Computed values

optB88-vdW gives C15 ZrCo2 (space group Fd-3m) a density of states within about 0.4 eV of the Fermi energy of 1.282 states/eV per atom. DFT-r2SCAN predicts that a neutral Sb vacancy in rhombohedral Ti$_{3}$W$_{3}$Sb$_{2}$ (space group R32) (32-atom cell) has a density of states within about 0.4 eV of the Fermi energy of 0.695 states/eV per atom. DFT-PBE gives orthorhombic RuIr$_{3}$Si$_{8}$ (space group Cmmm) a density of states within about 0.4 eV of the Fermi energy of 0.428 states/eV per atom. PBE+D3(BJ) gives Te-site Bi (6-fold site) in rhombohedral In$_{2}$Te$_{3}$ (space group R$\bar{3}$m) (1 in 21) a density of states within about 0.4 eV of the Fermi energy of 0.363 states/eV per atom. DFT-PBEsol gives orthorhombic TaSi$_{2}$C$_{2}$Sn (space group Imm2) a density of states within about 0.4 eV of the Fermi energy of 0.357 states/eV per atom. LAK predicts that Co3Pt2Ni3 (space group P4mm) has a density of states within about 0.4 eV of the Fermi energy of 0.802 states/eV per atom, a DOS spin polarization near E$_{F}$ of -69.44 % and a maximum local spin moment of 2.133 μB. DFT-PBEsol gives trigonal ordered PtZn$_{0.5}$Hg$_{0.5}$Si$_{2}$ (space group P$\bar{3}$m1) a density of states within about 0.4 eV of the Fermi energy of 0.368 states/eV per atom. DFT-PBEsol gives Hf2Ge (space group I4/mcm) a density of states within about 0.4 eV of the Fermi energy of 0.439 states/eV per atom. DFT (LDA) predicts that Li substituting for Au in Nb3Au (space group Pm-3n) (1 in 8) has a density of states within about 0.4 eV of the Fermi energy of 1.133 states/eV per atom. DFT-r2SCAN gives C-site B (site 4 of 6) in trigonal NbSi$_{5}$C$_{6}$ (space group P3m1) (1 in 24) a density of states within about 0.4 eV of the Fermi energy of 0.204 states/eV per atom. DFT-PBE gives a neutral O vacancy in rutile MoO$_{2}$ (24-atom cell) (remark: doubtful) a density of states within about 0.4 eV of the Fermi energy of 0.478 states/eV per atom, a DOS spin polarization near E$_{F}$ of 18.30 %, a total spin moment m$_{s}$ of the cell of 7.066 μB and a maximum local spin moment of 1.674 μB. DFT-r2SCAN gives Ge-site Bi (site 5 of 5) in monoclinic ordered NiGe$_{0.625}$Si$_{0.375}$ (space group Pm) (1 in 10) a density of states within about 0.4 eV of the Fermi energy of 0.328 states/eV per atom. r2SCAN+D3(BJ) predicts that a neutral Se vacancy in HfZrSe2Te2 (space group P-3m1) (24-atom cell) has a density of states within about 0.4 eV of the Fermi energy of 0.453 states/eV per atom. DFT (LDA) gives cubic HfN (space group Fm$\bar{3}$m) a density of states within about 0.4 eV of the Fermi energy of 0.279 states/eV per atom. DFT-r2SCAN gives Pd5Pt3Ge4Si4 (space group Pm) a density of states within about 0.4 eV of the Fermi energy of 0.254 states/eV per atom. DFT-PBEsol gives C-site B in rhombohedral TiZrCN (space group R3m) (1 in 7) a density of states within about 0.4 eV of the Fermi energy of 0.294 states/eV per atom. DFT-PBEsol gives a neutral Os vacancy in A15 Mo3Os (space group Pm-3n) (32-atom cell) a density of states within about 0.4 eV of the Fermi energy of 0.960 states/eV per atom. PBE+D3(BJ) predicts that monoclinic ZrMo$_{3}$Se$_{3}$Te$_{5}$ (space group Pm) has a density of states within about 0.4 eV of the Fermi energy of 0.466 states/eV per atom. PBE+D3(BJ) gives WMoTe4 (space group Pmn21) a density of states within about 0.4 eV of the Fermi energy of 0.327 states/eV per atom. DFT-PBE gives hexagonal TaC (space group P6$_{3}$mc) a density of states within about 0.4 eV of the Fermi energy of 0.352 states/eV per atom. DFT-PBEsol predicts that a neutral N vacancy (site 1 of 2) in hexagonal V$_{2}$N (27-atom cell) has a density of states within about 0.4 eV of the Fermi energy of 0.668 states/eV per atom. DFT-PBEsol predicts that monoclinic TiWGe$_{2}$Si$_{2}$ (space group C2) has a density of states within about 0.4 eV of the Fermi energy of 0.397 states/eV per atom. DFT-r2SCAN gives Ta5Ge3 (space group I4/mcm) a density of states within about 0.4 eV of the Fermi energy of 0.349 states/eV per atom. r2SCAN+D3(BJ) gives S-site As in trigonal Cd$_{3}$S$_{2}$Se (space group P$\bar{3}$m1) (1 in 8) (remark: doubtful: the average over energy may be far from the value at the Fermi level itself, and can even change the other way) a density of states within about 0.4 eV of the Fermi energy of 0.243 states/eV per atom. DFT (LDA) gives rhombohedral SnSb$_{2}$S$_{2}$Te$_{2}$ (space group R$\bar{3}$m) (remark: doubtful: the average over energy may be far from the value at the Fermi level itself, and can even change the other way) a density of states within about 0.4 eV of the Fermi energy of 0.354 states/eV per atom. rSCAN gives a neutral Co-on-Ni antisite defect in orthorhombic CoNiSi$_{4}$ (space group Pmmn) (24-atom cell) a density of states within about 0.4 eV of the Fermi energy of 0.212 states/eV per atom. DFT-PBEsol predicts that a neutral In interstitial in In3SbBi2 (space group Pmm2) (24-atom cell) has a density of states within about 0.4 eV of the Fermi energy of 0.384 states/eV per atom. DFT-PBE predicts that rhombohedral ZrTa$_{6}$C$_{7}$ (space group R$\bar{3}$m) has a density of states within about 0.4 eV of the Fermi energy of 0.290 states/eV per atom. DFT-PBE predicts that HfNbO4 (space group Pmmn) (remark: doubtful) has a density of states within about 0.4 eV of the Fermi energy of 0.514 states/eV per atom. DFT-PBEsol gives the (11$\bar{2}$0) 9R Li surface (space group R$\bar{3}$m) (6.1 Å film) a density of states within about 0.4 eV of the Fermi energy of 0.575 states/eV per atom. optB88-vdW predicts that HfPtS2Te2 (space group Pm) has a density of states within about 0.4 eV of the Fermi energy of 0.199 states/eV per atom. r2SCAN+D3(BJ)-ATM predicts that Re3MoS3Se2Te3 (space group Cm) has a density of states within about 0.4 eV of the Fermi energy of 0.355 states/eV per atom.